DFT results

| Compound | System | Method | Electron affinity [eV] |
|---|---|---|---|
| CuC4N2H4Cl2 | 2D sheet | TASK | 4.69 |